Calculated properties

Task: estimate the HSE06 on r²SCAN geometries result for a Zn atom (bonded to 4 O; 3.92 Å from the defect) at interstitial H (charge +1; as a hydroxyl; nearest metals Ga at 2.4 Å, In at 2.7 Å, Zn at 2.9 Å, In at 2.9 Å and Zn at 3.2 Å) in low-density a-InGaZnO4 (ρ = 4.75 g/cm³) (remark: such values missed their lab check; a learned potential made the glass).
Answer: ⁶⁷Zn quadrupole coupling C_Q (eQV_zz/h) 43.2 MHz

Q: What does rev-vdW-DF2 give for the SiH3F adsorbate on Mo(110)?
A: The nearest surface Mo distance from adsorbate Si is 2.50 angstrom, the nearest surface Mo distance from adsorbate H is 1.82 angstrom, the F–Si bond length in the adsorbate is 1.61 angstrom and the max. Si-H bond length (adsorbate) is 1.74 angstrom.

Q: What does HSE06 on r²SCAN geometries give for an O atom (neighbours Ga at 1.87 Å (which has 4 O), Ga at 1.92 Å (5 O), Ga at 1.99 Å (6 O); 2.27 Å from the defect) at an O vacancy holding one H (charge 0; as H on metal; the missing O was bonded to 4 Ga; nearest metals Ga at 1.6 Å, Ga at 2.0 Å, Ga at 2.2 Å, Ga at 2.2 Å and Ga at 3.3 Å) in amorphous Ga2O3 (a-Ga2O3) (remark: a learned potential made the glass; it may ionize in a larger cell; this form is never the stable one in HSE06)?
A: The local s spin magnetization inside the PAW sphere is 0.005 electrons and the α minus β p-electron population in the atom's PAW sphere is 0.039 electrons.

Task: estimate the HSE06 on r²SCAN geometries result for a Ga atom (bonded to 5 O; 2.55 Å from the defect) at an O vacancy (charge +2; the missing O was bonded to 1 Ga and 2 Zn; nearest metals Zn at 2.4 Å, Ga at 2.5 Å, Zn at 2.7 Å, Zn at 3.0 Å and Zn at 3.4 Å) in amorphous In-Ga-Zn oxide (In:Ga:Zn = 5:1:3) (remark: such values missed their lab check; a learned potential made the glass; includes a lasting rearrangement of the glass).
Answer: C_Q(⁷¹Ga) 12.0 MHz

Q: What does LAK on r²SCAN geometries give for a Ga atom (neighbours O at 1.82, 1.87 and 1.89 Å; nearest metal Ga at 2.97 Å; 1.66 Å from the defect) with the most spin in its sphere at an O vacancy (charge +1; the missing O was bonded to 3 Ga and 1 Zn; nearest metals Ga at 1.7 Å, Ga at 2.0 Å, Ga at 2.4 Å, Zn at 2.6 Å and Ga at 3.6 Å) in non-crystalline In–Ga–Zn oxide with [In]:[Ga]:[Zn] = 1:4:1 (remark: not checked against measurements; a learned potential made the glass; the isotropic part lacks core polarization; this form is never the stable one in HSE06)?
A: The ⁶⁹Ga Fermi-contact hyperfine constant is 1805 MHz, the smallest-magnitude principal value of the ⁶⁹Ga hyperfine tensor is 1732 MHz, the principal value of A(⁶⁹Ga) with the second-largest magnitude is 1737 MHz and the largest-magnitude principal component of the gallium-69 hyperfine interaction is 1946 MHz.

Q: What does optB88-vdW//r²SCAN+rVV10 give for the reaction [C2H3O2]* + TiCl4 → Cl* + [C2H3O2]TiCl3 at a full inhibitor layer of acetic acid (bound by AcOH + OH* → C2H3O2* + H2O; 3.4 per nm²), less one molecule per cell, on amorphous SiO2 with 4.1 OH per nm² (1.45 nm² cell) (remark: not checked against measurements; an unconfirmed saddle; one patch of a glass that a learned potential made; the slab has a lower form)?
A: The transition-state energy relative to the separated reactants is 0.49 eV and the activation energy from the adsorbed state is 1.33 eV.

Task: estimate the r²SCAN+rVV10//rev-vdW-DF2 result for the reaction MoBr* → Mo* + Br* on Si-terminated tetragonal MoSi2(112) precovered with 7.3 Si per nm² (supercell area of 1.24 nm²) (remark: this method puts whole depositions too far uphill; the surface itself rearranges; the layer rearranges into a lower form than its reference; the search may have missed a lower arrangement of the layer).
Answer: reaction energy E_rxn, non-interacting separate adsorbates -0.10 eV

Q: What does one-shot HSE06 on r²SCAN+rVV10 orbitals and geometries give for a slab model of the orthorhombic Pca21 Hf0.5Zr0.5O2 (011) surface (free-standing, 8 cation layers) (polar axis c, Hf and Zr in alternate planes, at +1.5% biaxial strain, bare, faces named by its polarization as cut) (remark: not checked against measurements)?
A: The total energy of the uncleaved crystal at matching strain relative to that of undeformed monoclinic bulk (space group P21/c) is 82.8 meV per cation.

Q: What does r²SCAN+rVV10 give for the band of the antisymmetric Mo-F stretch of F bonded to Mo (the lower in wavenumber of 2 such; 2 modes per cell) at the reacting site after the step O-MoF5* + H2O → O-MoF4(OH)* + HF (earlier: MoF6 binds at O-H and loses F as HF) on hydroxylated α-Al2O3(0001) slab bearing 15.3 bridging OH per square nanometer of surface (1.4 nm² surface cell) (remark: not checked against measurements; the product may have lower forms; less sure, as it couples to atoms that were held)?
A: The surface-normal component of the infrared intensity per cell is 42 km/mol.

Task: estimate the rev-vdW-DF2 result for the reaction O2* → 2 O* on Ru/Si-terminated CsCl-type RuSi(110) precovered with 13.4 O per nm² (supercell area of 0.97 nm²) (remark: this method missed its lab check on clean surfaces' barriers; the surface itself rearranges; the layer rearranges into a higher form than its reference, and a lower one may exist; an adsorbed state may be short-lived; it may split as it lands; the layer has a lower arrangement that the search missed; may include a further rebuilding of the surface; the path may rise further; only an estimate, as no saddle converged).
Answer: activation barrier relative to the adsorbed reactant 0.15 eV

Task: estimate the RPBE ΔSCF on r²SCAN+rVV10 geometries result for an N atom (bonded to C and Ta) of gaseous (tert-butylimido)tris(diethylamido)tantalum (Ta(NtBu)(NEt2)3) (isolated molecule) (remark: its lab check passed, but lacked some of these elements).
Answer: vacuum-referenced N 1s core-level binding energy calibrated against one experimental peak 401.47 eV and N 1s CLS relative to N coordinated to 3 H in an isolated NH3 molecule -4.05 eV

Q: What does B2GP-PLYP-D3(BJ)//ωB97X-D3(BJ) give for the gas-phase dissociative ionization e⁻ + Ta(NtBu)Br → TaBr + NtBu⁺ (rearranged) + 2 e⁻ (remark: not checked against measurements; includes a large, rough spin-orbit shift; a ground state's spin is unsure; spin-contaminated)?
A: The 0 K thermochemical threshold energy is 12.37 eV.

Q: What does r²SCAN+rVV10 give for the etch step (*N)2(*NH)GeF + H2O(g) → (*N)2GeF(OH)···*NH2 (H2O adding across the Ge-N back bond (to *NH); Ge in place of the reacting Si atom) on (0001) face of beta-Si3N4 carrying 6.0 NH2 and 6.0 NH groups per square nanometer (cell area 1.50 nm²) (remark: charges from the smooth valence density)?
A: The net Bader charge on the atoms originating from the gas at the transition state is -0.07 e and the overall Bader (AIM) charge on the atoms of gas-phase origin with the products adsorbed on the surface is -0.14 e.

Q: What does transition-state theory on r²SCAN+rVV10 give for the reaction O-H* + Hf(NMe2)4 → O-Hf(NMe2)3* + HNMe2 (Hf(NMe2)4 = tetrakis(dimethylamido)hafnium) at a full inhibitor layer of iodoethane (bound by EtI → C2H5* + I*; 1.7 per nm²), less one molecule per cell, on a-HfO2 with an OH site density of 6.7 sites/nm² (1.19 nm² supercell, gas pressure 10 Pa) (remark: not checked against measurements; one patch of a glass that a learned potential made; other bonds change too; with estimated vibrations)?
A: The log10 of the desorption rate constant of the gaseous product in s⁻¹ at 250 °C is 12.7 and the log10 of the reactive uptake coefficient at 250 °C is -0.2.

Q: What does PBEsol on r²SCAN+rVV10 geometries give for a free-standing (110) film of 4 cation layers cut from rutile (P42/mnm) SnO2 (2×1 cell, with 2 × (O replaced by 2 F) on each face per 43 Å² cell) (remark: not checked against measurements)?
A: The γ_surf (mean of both faces, relative to the crystal and free HF and H2O at 0 K) is -0.04 J/m², the energy relative to the bulk rutile (P42/mnm) phase and free HF and H2O at 0 K is -12.7 meV per cation, the formation energy of the F-substituted slab from the clean slab and HF with loss of H2O, per O replaced by 2 F (negative if favourable) is -1.575 eV and the absolute vacuum-level difference between the two surfaces is 0.00 eV.

Task: estimate the LC-ωPBE-D3(BJ)/SMD//B3LYP-D4 result for the aqueous cleavage of the Si-Si bond of SiH3-SiH3 (a cluster model of silicon) by water (helped by ethylenediamine) (with 3 extra explicit water molecules and 1 M etchant, via an associative route) (remark: this method missed its lab check; the change with temperature is unreliable).
Answer: log10 of the reaction rate per bond in 1/s from the Eyring equation at 80 °C with 1 M etchant 0.1

Q: What does vdW-DF2 give for SiH3(NiPr2)(ads) on clean Rh(111) (1.01 intact molecules per nm²) (remark: the same calculation in r2SCAN+rVV10 missed its lab check; at best metastable, as a reacted form is lower in r2SCAN+rVV10)?
A: The electronic adsorption energy ΔE_ads, exothermic negative is -0.63 eV.

Q: What does r2SCAN give for Ce-doped antipolar orthorhombic Pbca HfO2 with 3.12% of the cation sites occupied by Ce (unstressed, disorder represented by a single Hf31CeO64 quasirandom cell)?
A: The smallest pseudocubic lattice constant is 5.022 angstrom, the median of the three pseudocubic lattice parameters is 5.076 angstrom and the largest pseudocubic lattice parameter is 5.239 angstrom.

Q: What does ωB97X-D3(BJ) give for gaseous MoSF4⁺ (doublet, rearranged, cation of: tetrafluorosulfidomolybdenum)?
A: The E_ZPE is 0.302 eV, the smallest harmonic wavenumber is 59 cm-1 and the highest vibrational frequency in the harmonic approximation is 872 cm-1.

Q: What does r²SCAN+rVV10 give for bare Ge(111)-(2×2) with adatoms and rest atoms, with adsorbed HCl (0.60 intact molecules per nm²)?
A: The Q_Bader(adsorbate), net is -0.11 e and the adsorption-induced change in vacuum level, ΔE_vac is 0.24 eV.

Q: What does r2SCAN give for an O atom (bonded to 4 In; 3.41 Å from the defect) at an O vacancy holding one H (charge -1; as H on metal; the missing O was bonded to 3 In; nearest metals In at 2.1 Å, In at 2.2 Å, In at 2.3 Å, In at 2.6 Å and In at 3.6 Å) in non-crystalline In–Ga–Zn oxide with [In]:[Ga]:[Zn] = 10:1:1 (remark: not checked against measurements; a learned potential made the glass; it may ionize in a larger cell; metals trap two of the electrons, and in HSE06 such forms are almost never as stable as charge +1; without the cell's charged background, about 0.2 eV higher per unit of positive charge; with the core hole its sign may differ)?
A: The O 1s binding energy shift in the initial-state approximation, relative to the O mean in the pristine film is -0.11 eV and the O 1s binding energy shift in the initial-state approximation, relative to the same atom without the defect is 0.11 eV.

Task: estimate the rev-vdW-DF2 result for the dissociation of adsorbed CH3NCH(O)O into adsorbed CH3NCHO and O on Cu(111) (remark: this method missed its lab check).
Answer: activation barrier relative to the adsorbed reactant 0.16 eV

Q: What does harmonic transition-state theory on rev-vdW-DF2 give for the reaction Al(iPr-amd)I* → Al(iPr-amd)* + I* on Al-terminated θ-CuAl2(001) (iPr-amd: N,N'-diisopropylacetamidinate) (remark: this method missed its lab check on barriers)?
A: The log10 of the forward rate coefficient in s⁻¹ at 200 °C is 9.1, the log10 of the forward rate coefficient in s⁻¹ at 300 °C is 9.7, the log10 of the forward rate coefficient in s⁻¹ at 400 °C is 10.2 and the log10 of the reverse reaction rate per site in s⁻¹ at unit coverages and 300 °C is 11.0.

Task: estimate the r2SCAN result for Ge (Fd-3m) substitutionally doped with 1.4×10²¹ cm⁻³ Tl (3.12 at.%) (periodic neutral impurities, r2SCAN lattice of the undoped host, spin-orbit coupling neglected, conduction band minimum taken at the L point) (remark: the same calculation in HSE06 missed its lab check).
Answer: shift of the absorption edge to higher energy in the dopant-free host with the same number of holes in jellium 0.935 eV, optical effective mass m*_opt of the dopant-free host with as many holes and a uniform neutralizing background 0.318 m0 and unscreened plasmon energy of the undoped host at matched hole density in a homogeneous neutralizing background 2.43 eV

Task: estimate the r²SCAN+rVV10 result for the reaction ZrI* + 3 F* → Zr vacancy + ZrF3I(g) at a top Zr atom (originally bonded to 6 F) on β-ZrF4 (100) surface (1.54 nm² supercell) (remark: not checked against measurements).
Answer: desorption energy of the etching product 3.38 eV

Task: estimate the PBE0-D3(BJ) result for the gas-phase reaction AlCl2(OiPr) → AlCl2(OH) + propene (remark: not checked against measurements).
Answer: H_TS − H_reactants at 298 K, single step 241.7 kJ mol⁻¹ and entropy of activation at 298 K and 1 bar (one step) 13 J/(mol K)

Task: estimate the harmonic transition-state theory on optB88-vdW//rev-vdW-DF2 result for the dissociation of adsorbed CH2CF2 into adsorbed CHCF2 and H on Ir(111) (remark: the same calculation in rev-vdW-DF2 missed its lab check on barriers).
Answer: log10 of the forward rate coefficient in s⁻¹ at 200 °C 9.1, log10 of the forward rate coefficient in s⁻¹ at 300 °C 9.7, log10 of the forward rate coefficient in s⁻¹ at 400 °C 10.2, log10 of the reverse reaction rate per site in s⁻¹ at unit coverages and 300 °C 8.3 and log10 of the reactive sticking probability at 300 °C 0.0

Task: estimate the RPBE//rev-vdW-DF2 result for the dissociation of adsorbed AlH2 into adsorbed AlH and H on Pt(111) (remark: a bond is so stretched that an adsorbate may be little more than its pieces).
Answer: activation barrier relative to the adsorbed reactant 0.04 eV

Q: What does PBEsol give for Ru self-diffusion along the Σ13 (31-40)[0001] symmetric tilt grain boundary in hcp Ru (remark: the same calculation in r2SCAN missed its lab check)?
A: The vacancy migration barrier along [0001] (Ru vacancy) is 1.18 eV, the vacancy migration barrier along [5-720] (Ru vacancy) is 1.34 eV and the Ru self-interstitial E_m ∥ [0001] is 0.53 eV.

Q: What does RPBE//r²SCAN+rVV10 give for the reaction Ni* + 2 Cl* + CH3SH(g) → Ni vacancy + NiCl(SCH3)(g) + HCl(g) at a top Ni atom (originally bonded to 5 Cl) on NiCl2 surface with (10-14) orientation (1.44 nm² supercell) (remark: r2SCAN+rVV10 missed its lab check on which materials etch)?
A: The energy change of the overall reaction per etched atom is 1.62 eV.

Q: What does scalar-relativistic r²SCAN give for a free pair of neutral sodium and xenon atoms (energies in the center-of-mass system, classical scattering by the repulsive branch of the lowest state identified) (remark: not checked against measurements)?
A: The momentum-transport cross section for collisions at 100 eV is 3.91 Å², the momentum-transport cross section for collisions at 300 eV is 2.27 Å² and the momentum-transport cross section for collisions at 1000 eV is 1.13 Å².

Task: estimate the transition-state theory on rev-vdW-DF2//r²SCAN+rVV10 result for the etch step (*Ge)(*Si)(*SiCl)SiCl → the surface without it + SiCl2(g) (SiCl2 leaving, with its neighbour's Cl; Ge in place of one of the site's Si neighbours) on silicon (100)-(2×1) with a single chlorine on each dimer atom (1.18 nm² supercell) (remark: r2SCAN+rVV10 missed its lab check on barriers; for the first to leave a perfect terrace; the products lie above the transition state).
Answer: log10 of the rate constant of the barrier-crossing step at 25 °C, with k in s⁻¹ -55.7, log10 of the rate constant of the barrier-crossing step at 250 °C, with k in s⁻¹ -25.4 and log10 of the rate constant of the barrier-crossing step at 600 °C, with k in s⁻¹ -9.2